At the DFT-HSE06 level, NbW3Si8 [P4/mmm] (remark: doubtful: it includes the strain energy of another functional's geometry) shows a formation energy per atom of -0.40 eV per atom.
According to DFT-HSE06, Sn2Cd2STe2Se [Pm] (remark: doubtful: it includes the strain energy of another functional's geometry) has a formation energy per atom of -0.36 eV per atom.
At the DFT-HSE06 level, Ba2CdAs2 [Cmc21] shows a formation energy per atom of -1.11 eV per atom.
At the DFT-HSE06 level, HfNa2SeO6 [R-3] shows a formation energy per atom of -1.84 eV per atom.
At the MACE-MPA-0 (machine-learned potential) level, Zn5Cd2Te7 [R3m] shows a formation energy per atom of -0.48 eV per atom.
According to DFT (LDA), NiBaS3 [P6_3/mmc] has a formation energy per atom of -1.18 eV per atom.
At the DFT (LDA) level, ZrAg2MgSe4 [I-42m] (remark: doubtful: it includes the strain energy of another functional's geometry) shows a formation energy per atom of -0.67 eV per atom.
According to DFT-PBEsol, CuRh2Hf [P4/mmm] has a formation energy per atom of -0.67 eV per atom.
According to DFT-PBEsol, CuRuCaSi2 [I-4m2] has a formation energy per atom of -0.54 eV per atom.
At the AM05 level, Hf2NbC2N [I4mm] (remark: doubtful: it includes the strain energy of another functional's geometry) shows a formation energy per atom of -1.17 eV per atom.
According to PET-OMAD-S (machine-learned potential), Al4InP3As2 [Imm2] has a formation energy per atom of -0.44 eV per atom.
According to DFT (LDA), InTaSe4 [P2/c] (remark: doubtful: it includes the strain energy of another functional's geometry) has a formation energy per atom of -0.50 eV per atom.
At the DFT-r2SCAN level, InGaAsBi [P-4m2] shows a formation energy per atom of -0.17 eV per atom.
According to DFT-r2SCAN, B7NAs6 [R3] has a formation energy per atom of -0.07 eV per atom.
According to PET-MAD-S 1.6 (machine-learned potential), WVN [Imma] has a formation energy per atom of -0.59 eV per atom.
According to SevenNet-0 (machine-learned potential), Mg2La2Ag2SiGe3 [C2] has a formation energy per atom of -0.58 eV per atom.
At the r2SCAN+D3(BJ) level, Ti2Te5S [Pm] shows a formation energy per atom of -0.67 eV per atom.
At the SG4 level, hafnium(IV) selenide (HfSe2) [Fddd] shows a formation energy per atom of -1.27 eV per atom.
At the PET-OMat-S (machine-learned potential) level, VNiGa2 [P4/mmm] shows a formation energy per atom of -0.27 eV per atom.
According to DFT-HSE06, Ca3BeN2O [P4/mmm] has a formation energy per atom of -1.54 eV per atom.
At the DFT-r2SCAN level, NbRb3O4 [Imm2] shows a formation energy per atom of -2.31 eV per atom.
According to PET-OMat-S (machine-learned potential), LiRuPdIn [F-43m] has a formation energy per atom of -0.11 eV per atom.
According to WC, InCuHf [P6_3mc] has a formation energy per atom of -0.16 eV per atom.
According to DFT-HSE06, GaTi2B6 [R-3m] has a formation energy per atom of -0.54 eV per atom.
According to DFT-HSE06, BaSrSi [F-43m] has a formation energy per atom of -0.36 eV per atom.
At the DFT-r2SCAN level, Ga3BP4 [P-4m2] shows a formation energy per atom of -0.34 eV per atom.
At the RPA@r2SCAN level, Cr4VZr [F-43m] shows a formation energy per atom of -0.01 eV per atom.
According to DFT-PBEsol, Cs4OI2 [I4/mmm] has a formation energy per atom of -1.45 eV per atom.
At the DFT (LDA) level, SnCoMg2 [P6_3/mmc] (remark: doubtful: it includes the strain energy of another functional's geometry) shows a formation energy per atom of -0.02 eV per atom.
According to DFT-HSE06, Al2Zn2Y [I4/mmm] has a formation energy per atom of -0.44 eV per atom.
According to DFT-PBEsol, Mg2Hg2Se3Te [P3m1] has a formation energy per atom of -0.61 eV per atom.
According to DFT-PBEsol, VTi3C4 [Pm-3m] has a formation energy per atom of -0.82 eV per atom.